Computed values

1. a-InGaZnO (In:Ga:Zn = 4:2:3), O atom (bonded to 1 In and 3 Zn; 3.00 Å from the defect) at interstitial H (charge +1; as a hydroxyl; nearest metals Zn at 2.2 Å, Zn at 2.6 Å, In at 2.6 Å, In at 2.7 Å and In at 2.8 Å): r2SCAN (remark: such values missed their lab check; a learned potential made the glass) ¹⁷O quadrupole coupling constant (C_Q) 2.32 MHz, η (EFG) 0.76
2. methylated amorphous SiO2 (a model of SiOCH), with 2.8 Si-CH3 and 1.4 OH per nm², reaction C-H* + RuO4 → C-(RuO4·H)* at a full inhibitor layer of 1,3-dimethylimidazol-2-ylidene (bound by IMe + H* → C5H9N2*; 0.7 per nm²), 1.45 nm² cell, gas at 10 Pa: transition-state theory on r²SCAN+rVV10 (remark: not checked against measurements; an unconfirmed saddle; one patch of a glass that a learned potential made; the slab may have a lower form; with estimated vibrations) log₁₀ of the Arrhenius prefactor for the surface reaction starting from the adsorbed state, in s⁻¹, at 250 °C 11.4, log10 of the surface reaction rate constant relative to the adsorbed state, k in s⁻¹, T = 250 °C 0.9
3. gaseous Si(nPr)(OMe)3, name: trimethoxy(propyl)silane: binary-encounter-Bethe (BEB) theory on Hartree-Fock orbitals with an ωB97M-V threshold (remark: not checked against measurements) total EI cross section (10 eV) 0.00681 Å², total EI cross section (12 eV) 0.236 Å², total EI cross section (15 eV) 1.73 Å², total EI cross section (20 eV) 6.16 Å², total EI cross section (30 eV) 13.8 Å², total EI cross section (50 eV) 20.7 Å²
4. Pd + Pt system (two neutral atoms in free space), for the lowest-energy unrestricted determinant found: scalar-relativistic ωB97M-V (remark: unlike r2SCAN's) difference between the numbers of majority- and minority-spin electrons at 0.45 Å 2
5. Si(100)-(2×1), with one H on each dimer atom, (dimethylamino)trimethylsilane adsorbed, 1.18 nm² cell: r²SCAN+rVV10 shortest adsorbate–surface N–H distance (N of the adsorbate, H of the surface) 2.29 Å
6. an isolated pair of neutral Co and Ge atoms, lowest electronic state found, relative to the separate atoms: scalar-relativistic CCSD(T) (remark: not checked against measurements) energy relative to the separated atoms at R = 0.25 Å 9014.2 eV, energy relative to the separated atoms at R = 0.8 Å 263.8 eV, energy relative to the separated atoms at R = 0.9 Å 159.0 eV, energy relative to the separated atoms at R = 1.1 Å 57.84 eV, energy relative to the separated atoms at R = 1.2 Å 34.90 eV, energy relative to the separated atoms at R = 1.3 Å 20.90 eV
7. the gas-phase dissociative ionization e⁻ + RhCp(CO)2 → RhCp(CO)⁺ + CO + 2 e⁻: PBE0-D3(BJ)//ωB97X-D3(BJ) (remark: not checked against measurements) thermodynamic threshold (T = 0 K) 9.21 eV
8. gas-phase reaction SiH2Br2 + H2O → SiHBr2(OH) + H2: transition-state theory on PBE0-D3(BJ) (remark: not checked against measurements; the barrier from the reactants' complex may be much higher) log10(k′/s⁻¹), with k′ the pseudo-first-order rate constant at 100 Pa co-reactant and 200 °C -11.3, log10(k′/s⁻¹), with k′ the pseudo-first-order rate constant at 100 Pa co-reactant and 300 °C -8.8, log10(k′/s⁻¹), with k′ the pseudo-first-order rate constant at 100 Pa co-reactant and 400 °C -7.1
9. Si0.5Ge0.5(100)-(2×1) with one Cl per dimer atom, after F substitution of 1.6 Cl per nm², removal of one surface atom as SiF(g), 1.23 nm² supercell: rev-vdW-DF2//r²SCAN+rVV10 (remark: not checked against measurements; an upper bound; one random arrangement of the alloy) E_removal (easiest site found, any ligands from the surface) 4.88 eV
10. surface reaction H2O2_ads → OOH_ads + H_ads on single-crystal W(110): optB88-vdW//rev-vdW-DF2 (remark: the same calculation in rev-vdW-DF2 missed its lab check; probably too high; only an estimate, as no saddle converged; a reactant or product has no intact minimum) saddle-point energy with respect to the gaseous reactant -1.58 eV
11. Sn4 Sr1 [Cmcm, orthorhombic], geometry optimized at the r²SCAN level, axis convention a < c < b: LAK + Boltzmann transport with a constant mean free path (remark: not checked against measurements) transverse orbital magnetoresistance ratio averaged over three axes for field times mean free path of 100 T nm 6.2 %, transverse orbital magnetoresistance ratio averaged over three axes for field times mean free path of 1000 T nm 130 %, longitudinal orbital magnetoresistance Δρ/ρ at Bℓ = 100 T nm, averaged over three axes 3.0 %, longitudinal orbital magnetoresistance Δρ/ρ at Bℓ = 1000 T nm, averaged over three axes 46 %
12. Si(nPr)Cl3 adsorbed on hydroxylated α-Al2O3(0001), with 15.3 bridging OH per nm², coverage 0.73 per nm², intact: HSE06-D3//r²SCAN+rVV10 (remark: not checked against measurements) adsorbate binding energy Eb (more negative = stronger binding) -0.84 eV
13. F-43m InAs host with tin incorporated at 3.7% of the indium lattice positions (6.6×10²⁰ cm⁻³), periodically repeated neutral impurity, at the pure host's r2SCAN+rVV10 lattice constants, SOC not included: TASK on r²SCAN geometries (remark: the same calculation in HSE06 missed its lab check) Moss–Burstein shift from rigid-band filling of the pure host to the same electron concentration 1.403 eV, optical effective mass of the undoped host in the rigid-band approximation at the same electron concentration 0.264 m₀, ħω_p (unscreened, undoped host in the RBA, equal electron density) 1.85 eV
14. amorphous Si3N4 with 4.3 NH2 and 4.3 NH per nm², reaction N-H* + Hf(OtBu)4 → N-Hf(OtBu)3* + tBuOH (Hf(OtBu)4 = tetrakis(tert-butoxo)hafnium) at a full inhibitor layer of acetic acid (bound by AcOH + NH2* → C2H3O2* + NH3; 4.3 per nm²), less one molecule per cell,, 1.16 nm² cell, gas at 10 Pa: transition-state theory on optB88-vdW//r²SCAN+rVV10 (remark: not checked against measurements; crowded by its periodic images; its edge-sharing tetrahedra may be unusually reactive; one patch of a glass that a learned potential made; the slab has a lower form; with estimated vibrations) activation energy for reaction out of the adsorbed state from the Arrhenius equation at 250 °C 2.20 eV, log10 of the surface reaction rate constant relative to the adsorbed state, k in s⁻¹, T = 250 °C -8.1
15. pristine TiN(100), reaction HfCl4 → HfCl3* + Cl* at a full inhibitor layer of ethanol (bound by EtOH → C2H5O* + ½ H2; 6.7 per nm²), supercell area 1.78 nm², p_gas = 10 Pa: transition-state theory on r²SCAN+rVV10 (remark: not checked against measurements; from a constrained structure, not a true saddle; the top may be a constrained point on the way into the layer; with estimated vibrations) log₁₀ of the net reaction rate per surface site (s⁻¹) at 150 °C, side reactions ignored -8.0, log₁₀ of the net reaction rate per surface site (s⁻¹) at 250 °C, side reactions ignored -6.5, log₁₀ of the net reaction rate per surface site (s⁻¹) at 350 °C, side reactions ignored -5.6
16. B2 LuPd: r²SCAN+SOC (remark: not checked against measurements) areal ballistic conductance for transport normal to the (001) plane 0.785 ×10¹⁵ S/m², areal ballistic conductance for transport normal to the (110) plane 0.889 ×10¹⁵ S/m², areal ballistic conductance for transport normal to the (111) plane 0.933 ×10¹⁵ S/m², mean ballistic G/A, averaged over all planes 0.882 ×10¹⁵ S/m²